Computed values

Cs4Si2As3P [Cm, no. 8] was studied in r²SCAN+D4, where its mean electronic relative permittivity equals 5.402 and its long-wavelength refractive index (mean over directions) equals 2.324. Within PET-MAD-S 1.6 (machine-learned potential), K2GeSnBi2 [P3m1, no. 156] is found to have a volume of 36.3 Å³ per atom. Within r²SCAN, Ga2SSe2 [I41md, no. 109] is found to have a static permittivity of 7.7. Within r²SCAN, K2HfTaO6 [Fm-3m] is found to have an energy of formation of -2.83 eV per atom. Within PET-OMAD-S (machine-learned potential), CdBr3 [C2, no. 5] is found to have a lowest optical phonon at the zone centre (negative if imaginary) of 19.03 cm⁻¹. Cd2Hg2ZnTe5 [R3m, no. 160] was studied in r²SCAN (remark: doubtful: the gap is so narrow that the bands may be inverted), where its mean electron mass equals 0.03 electron masses. delafossite ScCuO2 [R-3m, no. 166] (under biaxial strain of +1.5% in the (11-20) plane) was studied in GGA-PBEsol, where its lowest optical phonon at the zone centre (negative if imaginary) equals 135.1 cm⁻¹. Within r²SCAN, La6Te4SO [C2/m, no. 12] is found to have a lattice constant a of 23.50 Å, a lattice constant b of 4.266 Å, a lattice constant c of 7.421 Å, a density of 6.538 g/cm³, a mean distance to the nearest neighbour of 2.983 Å and a β of the conventional cell of 108.2 °.